Simulation summary

crystal  symmetry  case  theory  mean radial displacement of the defect's first coordination shell (positive outward) [Å]  maximum host-atom displacement Δr_max [Å]
TiSn2PtSe8  #10  neutral Se_Sn center (site 2 of 2), calculated in a cell of 24 atoms  r2SCAN+rVV10  -0.048  0.098
RhPt2Zn  #65  neutral V_Zn center, calculated in a cell of 32 atoms  r2SCAN  -0.033  0.148
ScRh3B4  #176  neutral V_Sc center, calculated in a cell of 32 atoms  r2SCAN  -0.042  0.170
Ni9SiSb2  #123  neutral Sb_Si center, calculated in a cell of 48 atoms  r2SCAN  0.086  0.107
Sc3Pd2In3  #189  neutral In_Sc center, calculated in a cell of 24 atoms  r2SCAN  0.011  0.108
Hg2Zn3Se4Te  R3m  neutral Zn vacancy (next to 4 Se), 40-atom cell  r2SCAN  -0.046  0.158
La2Ni3AuAs4  P-4m2  neutral Ni-on-La antisite, 30-atom cell  r2SCAN  -0.031  0.733
HfNb6AlC4  #187  neutral Hf_Nb center (site 2 of 3), calculated in a cell of 48 atoms  r2SCAN  0.019  0.046
cubic ScN  -  neutral V_N center, calculated in a cell of 32 atoms  r2SCAN  0.073  0.073
Ga2Te5  C2/m  neutral Ga vacancy, 35-atom cell  r2SCAN+D3(BJ)  -0.400  1.349
ordered Hf0.5Ti0.5FeIrGa  #115  neutral Hf_Ti center, calculated in a cell of 32 atoms  PBEsol  0.051  0.052
Pd3In  #194  neutral V_Pd center, calculated in a cell of 24 atoms  r2SCAN  -0.030  0.052